DFT results

Formula; Space group; System; Functional; Remark; Result
CoSb2O6; P-31m; neutral Co-on-Sb antisite, 27-atom cell; revTPSS; not the ground state; "net spin moment of the cell 11 μB; largest spin moment on one atom 2.766 μB"
magnesium acetylide (MgC2); P4_2/mnm, #136; selenium-for-carbon substitution, 1/32 substitution; TASK; -; "net spin moment of the cell 1.999 μB; largest spin moment on one atom 0.686 μB"
BiSrAsO5; P-1, #2; neutral arsenic-site vacancy, cell size N_atoms = 32; DFT-r2SCAN; -; "net spin moment of the cell 1 μB; largest spin moment on one atom 0.323 μB"
AlIn2PAs2; P3m1, #156; neutral indium on the arsenic site (site 2 of 4), cell size N_atoms = 48; mBEEF; doubtful; "net spin moment of the cell 0.218 μB; largest spin moment on one atom 0.032 μB"
zinc aluminum telluride (ZnAl2Te4); P-42m, #111; nickel-for-aluminum substitution, 1/8 substitution; mTASK; -; "net spin moment of the cell 3 μB; largest spin moment on one atom 1.430 μB"
W3MoSe6Te2; Imm2; neutral Mo-on-Te antisite, 24-atom cell; DFT-PBEsol; -; "net spin moment of the cell 2 μB; largest spin moment on one atom 1.853 μB"
Mn3Cs2Te4; Ibam, #72; neutral tellurium-site vacancy, cell size N_atoms = 36; DFT-PBEsol; "not the ground state; doubtful: it relaxed to a cell whose proportions differ from the given one's by over 8%"; "net spin moment of the cell 58 μB; largest spin moment on one atom 4.363 μB"
copper zinc tin sulfide (Cu2ZnSnS4); I-42m, #121; manganese-for-copper substitution, 25% Mn-doped; DFT-r2SCAN; doubtful: the moment doesn't fit the electron count, so bands are partly filled on this k-mesh; "net spin moment of the cell 4.404 μB; largest spin moment on one atom 4.260 μB"
InAgFr2Cl6; Fm-3m, #225; neutral indium-site vacancy, cell size N_atoms = 40; r2SCAN+D4; doubtful: the moment doesn't fit the electron count, so bands are partly filled on this k-mesh; "net spin moment of the cell 2 μB; largest spin moment on one atom 0.255 μB"
Cr3Ti3CN5; P3m1, #156; boron-for-nitrogen substitution (site 1 of 5), 1/20 substitution; r2SCAN+rVV10; "not the ground state; doubtful"; net spin moment of the cell 32.08 μB
Al5GaAs3Sb3; Pm, #6; titanium-for-aluminum substitution (site 2 of 5), 1/20 substitution; DFT-r2SCAN; -; "net spin moment of the cell 1 μB; largest spin moment on one atom 0.891 μB"
GaIn5As4Sb2; Pmm2, #25; neutral indium-site vacancy (site 1 of 5), cell size N_atoms = 24; DFT-PBEsol; doubtful; "net spin moment of the cell 0.471 μB; largest spin moment on one atom 0.030 μB"